At the r2SCANh level, Ba4PbZr2PoO12 [R3] shows a total magnetic moment per atom of 0.00 μB per atom.
At the r2SCAN+rVV10 level, Mg4Se3S [R3m] shows a D_calc of 3.88 g/cm3, a decomposition energy (negative if stable) of 14 meV/atom and a cohesive energy E_c of 3.82 eV per atom.
According to Boltzmann equation in PET-OMat, on a structure that the potential relaxed and DFT didn't, Lu2Mn2O7 [Fd-3m] (temperature: 300) has a direction-averaged lattice thermal conductivity at 300 K from the phonon BTE with a machine-learning interatomic potential of 3.19 W/m-K, a largest principal value of the lattice thermal conductivity tensor at 300 K (machine learning interatomic potential, phonon BTE) of 3.19 W/m-K, a Boltzmann-transport lattice thermal conductivity κ_l along the poorest-conducting direction at 300 K from a machine-learned force field of 3.19 W/m-K, a κ_L anisotropy (max/min) at 300 K from the phonon BTE with an ML potential of 1.00, a direction-averaged LTC in the isotopically pure limit at 300 K (MLP-based phonon BTE) of 3.19 W/m-K and a mean relative phonon linewidth at 300 K (BTE, machine-learning potential) of 2.97 %.
According to DFT (r2SCAN), ZnSc8Ti9N18 [P-31m] has a smallest principal plasma frequency ħω_p of 2.61 eV, a ratio of the second-largest to the largest principal plasma energy of 1, an α_sol (flat surface) of 49 %, a visible light transmittance of a film 10 nm thick of 72 %, a plasmonic figure of merit −ε′/ε″ at 633 nm of 0.00 and a reflectance (633 nm) of 18 %.
According to r2SCAN+rVV10, BaNiP2O7 [Pnma] has a shear modulus of 27 GPa and a modulus of elasticity of 67 GPa.
At the Boltzmann equation in r2SCAN level, Ca2Ge3O8 [R-3m] (temperature: 300) shows an average lattice thermal conductivity at 300 K from the Boltzmann transport equation with r2SCAN of 14.90 W/m-K, a smallest principal value of the lattice thermal conductivity tensor at 300 K calculated with the r²SCAN functional of 12.3 W/m-K, a lattice thermal conductivity anisotropy ratio κ_max/κ_min at 300 K (BTE, r2SCAN) of 1.32, an average phonon broadening relative to mode frequency at 300 K from the BTE with the r2SCAN functional of 1.46 % and a coherence fraction κ_C/(κ_P + κ_C) at 300 K from r2SCAN BTE calculations of 3.20 %.
According to DFT (r2SCAN), Be2SeS [Pna2_1] has a cell volume per atom of 15.8 Å³ per atom.
At the DFT (r2SCAN) level, MgZnNb2N4 [R3m] shows a computed band gap of 0.00 eV.
At the G₀W₀@r2SCAN level, W3IrC2 [P-6m2] shows a τ_e at 2 eV (G₀W₀) of 13.6 fs, an electron inelastic mean free path λ at 2 eV in the G0W0 approximation of 6.1 nm, an electron inelastic mean free path λ at 5 eV in the G0W0 approximation of 1.3 nm, a G0W0 quasiparticle lifetime of holes 2 eV below the Fermi level of 10.7 fs and a hole λ_inel (2 eV, G₀W₀) of 2.9 nm.
According to HSEsol, Tl2Hg4AlBr3Cl6 [P-1] has a heat of formation of -0.95 eV per atom.
According to TASK, c-Zr3N4 has a computed offset of the lowest direct gap above the band gap from the TASK meta-GGA of 0.00 eV.
According to DFT (r2SCAN), the (2 0 1) facet of Mo3B2 [P4/mbm] has a workfunction of 4.69 eV.